* wurtzite AlN with Mg on 8.33% of the cation sites and Ti on 8.33% of the cation sites, (0001) film at -3% biaxial strain, one quasi-random Al40Mg4Ti4N48 cell, single domain: r²SCAN+rVV10 clamped-ion piezoelectric constant e33 -0.64 C/m2, relaxed-ion minus clamped-ion piezoelectric constant e33 1.82 C/m2, elastic constant C33 without internal-strain relaxation 497 GPa
* O-doped wurtzite AlN with O on 6.25% of anion sites and charge-compensating vacancies on 2.08% of cation sites, (0001) film at +2% biaxial strain, Al47N45O3 cell, single domain: r²SCAN+rVV10 clamped-ion piezoelectric constant e33 -0.32 C/m2, relaxed-ion minus clamped-ion piezoelectric constant e33 2.20 C/m2, elastic constant C33 without internal-strain relaxation 421 GPa
* scandium-doped wurtzite AlN (33.3% of cation sites), (0001) film, biaxial strain ε = -2%, one Al₃₂Sc₁₆N₄₈ quasirandom cell, no domain walls: r²SCAN+rVV10 clamped-ion piezoelectric constant e33 -0.65 C/m2, relaxed-ion minus clamped-ion piezoelectric constant e33 2.46 C/m2, elastic constant C33 without internal-strain relaxation 393 GPa
* polar orthorhombic (Pca21) HfO₂ with Cd on 9.38% of the cation sites and compensating vacancies on 4.69% of the O sites, fully relaxed (zero stress), one Hf₂₉Cd₃O₆₁ SQS realization, single ferroelectric domain, Voigt axes 1 ∥ long lattice vector and 3 ∥ P counted from fluorite: r²SCAN+rVV10 clamped-ion piezoelectric constant e33 0.51 C/m2, relaxed-ion minus clamped-ion piezoelectric constant e33 -1.65 C/m2, elastic constant C33 without internal-strain relaxation 432 GPa
* scandium-doped wurtzite GaN (41.7% of cation sites), single-domain, fully relaxed Ga₂₈Sc₂₀N₄₈ supercell, one special quasi-random structure: r²SCAN+rVV10 clamped-ion piezoelectric constant e33 -0.86 C/m2, relaxed-ion minus clamped-ion piezoelectric constant e33 2.85 C/m2, elastic constant C33 without internal-strain relaxation 336 GPa
* Pca21-phase ZrO₂ with tin on 3.12% of its cation sites and charge-uncompensated vacancies on 1.56% of its O sites, fully relaxed (zero stress), one Zr₃₁SnO₆₃ SQS realization, single ferroelectric domain, Voigt axes 1 ∥ long lattice vector and 3 ∥ P counted from fluorite: r²SCAN+rVV10 clamped-ion piezoelectric constant e33 0.67 C/m2, relaxed-ion minus clamped-ion piezoelectric constant e33 -2.17 C/m2, elastic constant C33 without internal-strain relaxation 412 GPa
* polar Pca2₁ phase of HfO₂ with 12.5 cat.% Sc and 12.5 cat.% Ta, fully relaxed (zero stress), one Hf₂₄Sc₄Ta₄O₆₄ SQS realization, single ferroelectric domain, Voigt axes 1 ∥ long lattice vector and 3 ∥ P counted from fluorite: r²SCAN+rVV10 clamped-ion piezoelectric constant e33 0.63 C/m2, relaxed-ion minus clamped-ion piezoelectric constant e33 -2.02 C/m2, elastic constant C33 without internal-strain relaxation 455 GPa
* gallium-doped wurtzite Al₀.₇₅Sc₀.₂₅N (33.3% of cation sites), single-domain, fully relaxed Al₂₀Ga₁₆Sc₁₂N₄₈ supercell, one special quasi-random structure: r²SCAN+rVV10 clamped-ion piezoelectric constant e33 -0.68 C/m2, relaxed-ion minus clamped-ion piezoelectric constant e33 2.53 C/m2, elastic constant C33 without internal-strain relaxation 390 GPa
* yttrium-doped wurtzite GaN (16.7% of cation sites), (0001) film, biaxial strain ε = +1%, one Ga₄₀Y₈N₄₈ quasirandom cell, no domain walls: r²SCAN+rVV10 clamped-ion piezoelectric constant e33 -0.81 C/m2, relaxed-ion minus clamped-ion piezoelectric constant e33 2.37 C/m2, elastic constant C33 without internal-strain relaxation 377 GPa
* Mg and Ta co-doped wurtzite AlN (25% and 12.5% of cation sites, respectively), single-domain, fully relaxed Al₃₀Mg₁₂Ta₆N₄₈ supercell, one special quasi-random structure: r²SCAN+rVV10 clamped-ion piezoelectric constant e33 -0.46 C/m2, relaxed-ion minus clamped-ion piezoelectric constant e33 2.51 C/m2, elastic constant C33 without internal-strain relaxation 403 GPa
* Hf₀.₅Zr₀.₅O₂ (Pca2₁), (011)-oriented film, ε = -2% (biaxial), one Hf₁₆Zr₁₆O₆₄ special quasirandom structure, monodomain, x1 along the long cell axis, x3 along P referenced to fluorite: r²SCAN+rVV10 clamped-ion piezoelectric constant e33 0.66 C/m2, relaxed-ion minus clamped-ion piezoelectric constant e33 -2.27 C/m2, elastic constant C33 without internal-strain relaxation 462 GPa
* Ge-doped wurtzite ZnO with Ge on 4.17% of cation sites and charge-compensating vacancies on 4.17% of cation sites, single-domain, fully relaxed Zn₄₄Ge₂O₄₈ supercell, one special quasi-random structure: r²SCAN+rVV10 clamped-ion piezoelectric constant e33 -0.64 C/m2, relaxed-ion minus clamped-ion piezoelectric constant e33 1.96 C/m2, elastic constant C33 without internal-strain relaxation 309 GPa